ZrTi2MoZn2 (Cmmm), +3% uniaxial strain along [001] by HSE => volume 16.7 Å³/atom